Calculated properties

compound, case, functional, remark, shortest H-N distance from the solute [angstrom], net atomic charge of the H solute (Bader) [e], Voronoi cell volume of the H solute [Å^3]
interstitial H at the coincidence interface of tetragonal MoSi2(110) with β-Si3N4(0001), "most favorable segregation site, 1 solute per 0.53 nm², supercell with 3:1 surface cells, rotation angle 29.9°, in-plane strains in Si₃N₄ of 3.1% and 2.8%", r²SCAN, "an idealized interface, with no sites tried inside the Si3N4", 1.02, 0.38, 13.7